First-principles data

Formula, Space group, System, Theory, Remark, Result
amorphous In-Ga oxide (In:Ga = 2:1), -, "In atom (bonded to 5 O at 2.07 to 2.53 Å), defect-free, quenched sample 4", r2SCAN with semicore states, "such values missed their lab check, which had only other elements; a learned potential made the glass", quadrupole coupling C_Q of ¹¹⁵In 142 MHz
zinc orthostannate, "P4122, #91", "substitutional sodium on the zinc site, site 4a, first coordination shell 6 × O, average site–O distance 2.12 Å", DD-RSH-CAM, -, "distance from the Na atom to its nearest neighbour, O (charge +1) 2.22 Å; displacement of the Na atom from the lattice site (charge +1) 0.11 Å; distance from the Na atom to its nearest neighbour, O (charge 0) 2.20 Å; displacement of the Na atom from the lattice site (charge 0) 0.10 Å; distance from the Na atom to its nearest neighbour, O (charge -1) 2.22 Å; displacement of the Na atom from the lattice site (charge -1) 0.03 Å"
reaction of aqueous OH⁻ and N(CH3)4⁺ with Si(SiH3)2F-H that breaks its Si-H bond (a cluster representing silicon), -, "extra explicit H2O: 3, etchant: 1 mol/L, preassociated, mechanism: associative, path: alternative to lowest found", PBE0-D3(BJ)/SMD//B3LYP-D4, "this method missed its lab check; rough, as a constrained structure stands in for a saddle", Gibbs energy barrier at 25 °C (largest rise from the reactants or any minimum reached first) 45.8 kJ/mol
Zn_5/InP(110) (clean surface), -, no chemical reaction with the support, rev-vdW-DF2, the same calculation in r2SCAN+rVV10 missed its lab check; the flat form isn't level, energy of the heaped or upright form less the flat-lying form 0.20 eV
Re at the Σ5 (001) twist grain boundary in fcc Rh, -, one solute per 0.72 nm² of boundary area, r2SCAN, not checked against measurements, free-surface segregation energy from a substitutional site in bulk Rh (negative if bound) (solute at its most stable site on either fracture surface) -0.32 eV
half-reaction [WF5(OH)](aq) + H⁺(aq) + e⁻ ⇌ [WF5(H2O)](aq), -, -, LC-ωPBE-D3(BJ)/SMD//B3LYP-D4 with no outer waters, the same calculation in ωB97M-V/SMD missed its lab check; the method's mean absolute error on like measurements is 0.44 V, standard reduction potential vs SHE 0.23 V
interstitial hydrogen in amorphous indium tungsten oxide (In:W = 14:1), -, -, r2SCAN + transition-state theory, "a learned potential made the glass; the activation energy is too high, to judge by measurements on In-Ga-Zn oxides", "standard deviation over samples of the activation energy of the defect's diffusivity (charge +1, 100 to 400 °C) 0.18 eV"
gas-phase conversion of YCl3 to Y(NH2NH)Cl2 via protonolysis by N2H4 with release of HCl, -, -, ωB97X-D3(BJ), -, Y-N distance (new bond in the first product) 2.12 Å; Y-N Mayer bond order (new bond in the first product) 1.16; Hirshfeld charge on the Y in the first product 0.80 e; H-Cl distance (new bond in the second product) 1.28 Å; H-Cl Mayer bond order (new bond in the second product) 0.99
zinc-blende gallium phosphide, "F-43m, #216", "antisite phosphorus on the gallium sublattice, charge 0, C3v symmetry, local vibrational mode: the 2nd highest of 3, mostly of atoms other than the defect's P, 2-fold degenerate, in a phonon gap", RPBE at r2SCAN's lattice, "its lab check passed, but had no case like this", "harmonic wavenumber (64-site cell, one k-point) 309 cm-1"
the reaction HCOOH* → HCO* + OH* on Mo(321) precovered with 2.7 CH2CHCH2 per nm², -, 1.11 nm² cell, rev-vdW-DF2, this method missed its lab check on clean surfaces' barriers, "activation barrier from the adsorbed reactant 0.27 eV; reverse activation barrier from the separately adsorbed products 1.81 eV; energy of the transition state less that on the clean surface, both relative to the gas 0.17 eV"
3C-SiC, F-43m, "Ta on Si's site, charge +1", r2SCAN + T-matrix, not checked against measurements; the defect's scattering is probably a little low; a charged defect's resonance can depend on the cell's size, "lowest resonant phonon-scattering frequency (sharp or broad, from the scattering phase shifts) 4.0 THz"
"HfO2(-111) (monoclinic, clean surface)", -, "C atom (in C3H7O; bonded to H, O and 2 C) of the adsorbed product of the step Ti(OiPr)4 → Ti(OiPr)3* + OiPr*, coverage 0.76 × 10¹⁴ cm⁻²", r2SCAN on r2SCAN+rVV10 geometries, the product may have lower forms, "Bader charge of C (ground state) 0.69 e; Bader charge of C (with the core hole, counting its charge) -0.48 e; adsorbate's gain of Bader electrons with the core hole (which overstates the charge transfer) 0.17"
amorphous In-Zn oxide (In:Zn = 5:1), -, "O atom (bonded to 2 In and 1 Zn; to 3 In and 1 Zn without the defect; 3.49 Å from the defect) at an O vacancy (charge 0; the missing O was bonded to 3 In and 1 Zn; nearest metals In at 2.1 Å, Zn at 2.1 Å, In at 2.1 Å, In at 2.4 Å and In at 3.8 Å)", r2SCAN, not checked against measurements; a learned potential made the glass; it may ionize in a larger cell; with the core hole its sign may differ, initial-state O 1s binding-energy shift (relative to its element's mean in the defect-free film) -0.02 eV; initial-state O 1s binding-energy shift (relative to the same atom without the defect) -0.12 eV
"In-Ga-Zn oxide (amorphous, 2:3:1 metal atomic ratio)", -, "O atom (neighbours Ga at 1.86 Å (which has 4 O), In at 2.12 Å (6 O), In at 2.30 Å (6 O), Zn at 2.39 Å (5 O)), melt-quench model no. 4, without defects", r2SCAN, not checked against measurements; a learned potential made the glass, initial-state O 1s binding-energy shift (relative to its element's mean in the defect-free film) -0.48 eV
Cs adatom on free-standing monolayer 2H-MoS2, -, -, r2SCAN+rVV10, a further charge may be stable, most stable charge with Fermi level in mid gap 1 e
gaseous WOCl4(thf), -, name: tetrachlorooxo(tetrahydrofuran)tungsten, r2SCAN-D4//ωB97X-D3(BJ), not checked against measurements, vertical ionization energy 9.67 eV; adiabatic ionization energy 9.31 eV; vertical electron affinity 2.68 eV; adiabatic electron affinity 2.95 eV; anion vertical detachment energy 3.12 eV